Compound	Space group	System	Functional	Remark	Result
wurtzite BeO	No. 186	vacancy on the O sublattice, net spin 0 μB at charge +2 and 1 μB at charge +1	DFT (r2SCAN)	such barriers missed their lab check, and real ones can be far lower	classical electron trapping barrier from configuration-coordinate potential energy curves, defect charge +2 before capture 2.01 eV; non-radiative electron-capture barrier by Marcus theory, starting from charge state +2 1.48 eV; classical hole-capture energy barrier from the crossing of the configuration-coordinate curves, initial charge +1 0.18 eV; nonradiative hole capture barrier in the Marcus approximation, charge state +1 before capture 0.16 eV
As dangling bond (backed by one Al, one Ga and one In) with added OH near the interface of Al2O3 on As-terminated In0.5Ga0.5As(001)	-	1.1 Å into the In0.5Ga0.5As from interface 1, the upper As-terminated (001) face of In0.5Ga0.5As against Al2O3	DFT (r2SCAN)	one site in one model; the passivant doesn't stay bonded at the defect; the defect moves or rebonds away from this site; this method missed its lab check	d(O-H), q = 0 0.962 Å; harmonic wavenumber of the O-H stretching vibration for charge state 0 3783 cm-1; anharmonic O–H stretching frequency, charge state 0 3596 cm-1; harmonic ω(O-D) at charge state 0 2754 cm-1; anharmonically corrected O-D stretch wavenumber for charge state 0 2654 cm-1
MgO	No. 225	Mg-site Nb, net spin 1 μB at charge +2 and 2 μB at charge +1	DFT (r2SCAN)	the carrier changes its orbital on the way; such barriers missed their lab check, and real ones can be far lower	non-radiative electron-capture barrier by Marcus theory, starting from charge state +2 0.51 eV; nonradiative hole capture barrier in the Marcus approximation, charge state +1 before capture 0.56 eV
Pca2₁ HfO2 with Ba on 6.25% and W on 6.25% of the cation sites	-	stress-free, one quasi-random Hf28Ba2W2O64 cell, uniform polarization reversal through the tetragonal structure	DFT (LDA)	the same calculation in r2SCAN+rVV10 missed its lab check; real films switch at far lower fields	intrinsic coercive field for forward switching, from the steepest slope of the energy path 8.5 MV/cm; theoretical intrinsic coercivity from the steepest slope of the polarization-reversal path, backward 10.2 MV/cm
bare non-crystalline InGaZnO4	-	F atom (in ClF2; bonded to Cl, and to In of the surface) of reacted ClF3 (split into ClF2 (on In and O) and F (on Zn)), coverage 0.86 per nm²	r²SCAN ΔSCF on r²SCAN+rVV10 geometries	not checked against measurements; one small patch, and a learned potential made the glass; other products may be lower	initial-state part of the F 1s BE shift, referenced to F bonded to Cl in gaseous ClF3, mean over 3 such atoms -0.40 eV
2H-WSe2	-	defect pair of W-site Nb and Se-site O, 2H polytype, at the measured lattice, charge -1, Cs symmetry, local vibrational mode: the 2nd highest of 5	DFT (PBEsol)	-	harm. freq. 491 cm-1
an adlayer of CH on Al-terminated Ni2Al3(10-11)	-	1.21 nm² cell	RPBE//rev-vdW-DF2	not checked against measurements	ΔEf per adsorbate at 0.8 nm^-2 vs. CH4(g) and H2(g), mean 0.41 eV; ΔEf per adsorbate at 4.1 nm^-2 vs. CH4(g) and H2(g), mean 0.54 eV; ΔEf per adsorbate at 5.0 nm^-2 vs. CH4(g) and H2(g), mean 0.77 eV; ΔEf per adsorbate at 5.8 nm^-2 vs. CH4(g) and H2(g), mean 0.93 eV; ΔEf per adsorbate at 8.3 nm^-2 vs. CH4(g) and H2(g), mean 1.26 eV
amorphous InGaZnO_x (In/Ga/Zn molar ratio 2/3/1)	-	metal with a share of the trapped electrons at an O vacancy holding one H (charge -1; with two electrons trapped on metals)	LAK on r²SCAN geometries	such values missed their lab check; a learned potential made the glass; some sites may ionize in a larger cell; some sites aren't minima in HSE06; some sites include a lasting rearrangement of the glass; most sites are probably less stable than at charge +1	mean abs(C_Q) of ⁷¹Ga for 24 sites with Ga as that atom 21.9 MHz; minimum magnitude of C_Q(⁷¹Ga) over 24 such Ga sites 8.6 MHz; ⁷¹Ga nuclear quadrupole coupling constant C_Q (largest absolute value, 24 sites with Ga in that position) 36.0 MHz; SD (1σ) of absolute ⁷¹Ga C_Q values (24 Ga sites) 7.7 MHz
amorphous Ga-Zn-O with Ga:Zn = 1:2	-	O atom (neighbours Zn at 1.89 Å (which has 4 O), Zn at 1.98 Å (4 O), Zn at 2.04 Å (3 O), Zn at 2.14 Å (4 O); 2.98 Å from the defect) at interstitial H (charge -1; as H on metal; nearest metals Zn at 1.6 Å, Zn at 1.8 Å, Ga at 3.2 Å, Ga at 3.4 Å and Zn at 3.5 Å)	DFT (r2SCAN)	not checked against measurements; a learned potential made the glass; usually not the lowest form at this charge; includes a lasting rearrangement of the glass; without the cell's charged background, about 0.2 eV higher per unit of positive charge; with the core hole its sign may differ	initial-state O 1s core-level shift (CLS) from the mean O binding energy in the defect-free film -0.12 eV; defect-induced initial-state shift in the O 1s binding energy of the same atom -0.93 eV
the third transition state in the aqueous cleavage of the Si-N bond of Si(NH2)(OH)2-NHSiH3 (a cluster model of silicon nitride) by H2PO4⁻	-	3 further explicit waters, etchant at 1 mol/L, associative path; at this point: Si-N breaks	B3LYP-D4/C-PCM	-	Si–N_LG distance (LG: leaving group) 2.567 Å; magnitude of the unstable-mode frequency 137 cm-1
reaction Ru(cymene)(chd)* → Ru(chd)* + cymene* on Ru(10-15) precovered with 5.9 CO per nm²	-	1.69 nm² cell, chd: 1,3-cyclohexadiene, cymene: p-cymene	RPBE//rev-vdW-DF2	an adsorbate's ring lies on the surface, and has nearly left its metal; the barrier may be too high, as the path starts above the reactants' lowest state; only an estimate, as no saddle converged; the reactant is unbound in this method, so this means little	barrier height from the adsorbed reactant to the transition state 1.49 eV
low quartz (SiO2)	-	defect pair of Si-site Zr and a F interstitial defect, charge 0, spin 1/2, about C1 symmetry, nucleus: Si with 4 O at 1.60 to 1.67 Å, 1.67 Å from the atom with the most spin	r²SCAN on HSE06 geometries	-	Voronoi spin population of the atom -0.011 electrons
cubic Y2O3	-	Y-site Ca, in its lowest form at each charge	DD-r²SCAN	not checked against measurements	lowest principal value of the force dipole tensor at defect charge q = -1, Fermi level at the top of the valence band (positive when it dilates the crystal) 2.5 eV; intermediate principal value of the force dipole tensor (elastic dipole, positive for dilation of the crystal) in the -1 charge state, EF at the valence band top 2.5 eV; maximum eigenvalue of the elastic dipole tensor Pij for q = -1 and EF = E_VBM (positive = expansive) 3.7 eV
gas-phase ligand exchange ScCp2Cl + Al(CH3)3 → Sc(CH3)Cp2 + Al(CH3)2Cl	-	-	PBE0-D3(BJ)//ωB97X-D3(BJ)	not checked against measurements	heat of reaction ΔH at 298 K 64.4 kJ/mol
amorphous Ga-Zn-O with Ga:Zn = 2:1	-	Ga atom (neighbours O at 1.85, 1.86, 1.90 and 1.92 Å; nearest metal Ga at 2.87 Å; 1.82 Å from the defect) at an O vacancy (charge +2; the missing O was bonded to 2 Ga and 1 Zn; nearest metals Ga at 1.8 Å, Zn at 2.3 Å, Ga at 2.4 Å, Ga at 3.1 Å and Ga at 3.1 Å)	r²SCAN ΔSCF	not checked against measurements; a learned potential made the glass; without the cell's charged background, about 0.2 eV higher per unit of positive charge	XPS chemical shift ΔEb of the Ga 2p level relative to its mean in the defect-free film 0.88 eV
zinc-blende BN	-	defect pair of B-site Si and B-site Si, charge +1, spin 1/2, about C2v symmetry, nucleus: N with 4 B at 1.53 to 1.57 Å, 3.92 Å from the atom with the most spin, mean of 2 alike	r²SCAN on HSE06 geometries	in a test radical the isotropic part was over 25% off the all-electron value	isotropic hyperfine parameter A_iso of ¹⁴N 7.14 MHz; axial part b of the ¹⁴N hyperfine interaction (A∥ = a_iso + 2b) 0.31 MHz